DFT results

wurtzite gallium nitride in P63mc, #186, gallium-site vacancy (VGa), ground-state configuration in each charge state
functional: DD-r2SCAN
remark: the spin is unsure; not checked against measurements
minimum eigenvalue of the elastic dipole tensor P(q = +1), electron chemical potential at the VBM (positive for a defect that expands the host): 7.1 eV
middle eigenvalue of the elastic dipole tensor, charge state +1, EF at the valence band maximum (positive for lattice expansion): 9.1 eV
P_max(q = +1, EF = E_VBM), largest eigenvalue of the elastic dipole tensor (positive = expansion): 9.1 eV

H2S on clean monoclinic HfO2(-111), molecularly adsorbed at 0.76 per nm²
functional: RPBE-D3//r2SCAN+rVV10
remark: not checked against measurements; at best metastable, as a reacted form is lower in r2SCAN+rVV10
adsorbate binding energy Eb (more negative = stronger binding): -0.73 eV

Al substituting for Cu at the (101)[010] symmetric tilt grain boundary in θ-CuAl2, 4.34 solute atoms per nm²
functional: r²SCAN
remark: a lower structure of the clean boundary exists; the solute's site lies off the boundary plane; the solute changed the boundary's structure
shortest Al-Cu contact: 2.47 Å
nearest-neighbor Al-Al distance (shortest): 2.62 Å
solute-induced expansion normal to the boundary (relative to the clean boundary): 0.39 Å

neutral Y atom interacting with a neutral Rh atom in vacuum, most stable electronic state found, E = 0 for the dissociated atoms
functional: scalar-relativistic ωB97M-V
remark: not checked against measurements
interaction potential at an internuclear distance of 1.3 Å: 38.23 eV
interaction potential at an internuclear distance of 1.4 Å: 21.20 eV
interaction potential at an internuclear distance of 1.5 Å: 10.58 eV
interaction potential at an internuclear distance of 1.6 Å: 4.033 eV
interaction potential at an internuclear distance of 1.8 Å: -2.196 eV
interaction potential at an internuclear distance of 2 Å: -4.052 eV

Mg occupying Al sites at a symmetric tilt boundary in CsCl-type NiAl (Σ = 5, boundary plane (310), tilt axis [001]), 3.86 solute atoms/nm²
functional: LAK + Landauer transport
remark: the same calculation in r2SCAN missed its lab check on pure metals' clean boundaries; may not be converged
solute-induced increase in specific grain boundary resistance: 0.028 fΩ m²
area-normalized resistance: 0.623 fΩ m²
average probability of electron reflection: 38.3 %
Landauer conductance per unit cross-sectional area: 0.6156 ×10¹⁵ S/m²

a-SiO2 with 4.1 surface OH sites per nm², band of the skeletal bend at CH bonded to two C (mixed with the skeletal bend at C bonded to two C and Si; the 3rd highest in wavenumber of 3 such; one mode per cell) at the reacting site after the step O-H* + SiPh(OMe)3 → O-SiPh(OMe)2* + MeOH, 1.5 nm² supercell
functional: GGA-PBEsol
remark: not checked against measurements; one small patch, and a learned potential made the glass; the product may have lower forms; rough, from few k-points
infrared band strength per cell, summed over the two in-plane axes: 0.8 km/mol

alpha-Ga2O3 in R-3c, In on Ga's site, neutral, averaged over directions
functional: HSE06 (partly with r2SCAN force constants) + T-matrix and Boltzmann transport
remark: the same calculation in r2SCAN missed its lab check
lattice heat conductivity for 1 × 10¹⁷ defects per cubic centimetre at 300 K: 14.7 W/m·K
lattice thermal conductivity at 300 K for a defect concentration of 1 × 10¹⁸ cm⁻³: 14.7 W/m·K
phonon contribution to the thermal conductivity at 300 K with 1 × 10¹⁹ defects per cm³: 14.6 W/m·K
lattice heat conductivity for 1 × 10²⁰ defects per cubic centimetre at 300 K: 14.0 W/m·K
lattice thermal conductivity at 300 K for a defect concentration of 1 × 10²¹ cm⁻³: 11.2 W/m·K

the gas-phase reaction HfCpCl3 + Si(O)(OSiH3)2 → Hf(OSi(OSiH3)2(cyclo[CHCHCHCHCH]))Cl3, second reactant: a molecular model of a silanone, which is an Si=O; surface modeled: silica
functional: PW6B95-D3(BJ)//ωB97X-D3(BJ)
remark: not checked against measurements; the new group bends back onto the metal, which a surface may not allow
ΔH of reaction at 298 K: -219.5 kJ mol⁻¹

cyclo[CH(SiI3)CHCHCHCH] on the Ni termination of δ-Ni2Si(100) (cell axes b < a < c)
functional: rev-vdW-DF2
remark: this method missed its lab check on binding energies
harmonic ΔG_ads at 200 °C, 10 Pa: -1.16 eV
harmonic ΔG_ads at 300 °C, 10 Pa: -0.84 eV
harmonic ΔG_ads at 400 °C, 10 Pa: -0.52 eV

dissociative ionization of gaseous Mo(OH)3 to Mo(OH)2⁺ + OH + 2e⁻ by electron impact
functional: PBE0-D3(BJ)//ωB97X-D3(BJ)
remark: not checked against measurements
thermodynamic energy threshold E_thr at 0 K: 11.43 eV

amorphous Ga-Zn-O with Ga:Zn = 1:5, O vacancy (charge +1; the missing O was bonded to 1 Ga and 3 Zn; nearest metals Ga at 1.7 Å, Zn at 1.8 Å, Zn at 2.8 Å, Zn at 2.8 Å and Zn at 3.1 Å)
functional: HSE06 on r2SCAN geometries
remark: not checked against measurements; a learned potential made the glass; this form is never the stable one in HSE06
standard deviation σ of the entire In, Ga and H hyperfine pattern in ESR: 57.7 mT
square root of the second central moment of the full EPR spectrum due to In, Ga and H hyperfine interactions without the nucleus contributing most: 0.3 mT
participation ratio (PR) of the spin density as a fraction of a roughly 150-atom cell: 0.047

terbium scandate in Pnma, #62
functional: GGA-PBEsol
εs (at 0 K): 26.0